Calculated properties

formula & case & functional & remark & indium-115 quadrupolar coupling C_Q [MHz] & quadrupolar asymmetry \\
\hline
amorphous InGaZnO4 with a low mass density of 4.75 g cm⁻³ & In atom (bonded to 6 O; 3.79 Å from the defect) at an O vacancy (charge +2; the missing O was bonded to 2 Ga and 1 Zn; nearest metals Ga at 2.5 Å, Ga at 2.9 Å, Zn at 3.0 Å, Ga at 3.6 Å and In at 3.8 Å) & r2SCAN & such values missed their lab check, which had only other elements; a learned potential made the glass & -174 & 0.44 \\